free-standing TiO₂(110) thin film (rutile, P42/mnm, 6 cation layers), 2×1, no adsorbates, 1 Be_Ti + 1 V_O / 38 Å², dopants mid-film by r2SCAN+rVV10 (remark: not checked against measurements) -> average effective coordination number of Be 3.0, average Be bond length 1.552 Å, avg. Be partial charge (Bader) 1.73 e, separation of the closest Be–V_O pair 2.52 Å, avg. bond-vector change (far from dopants) 0.01 Å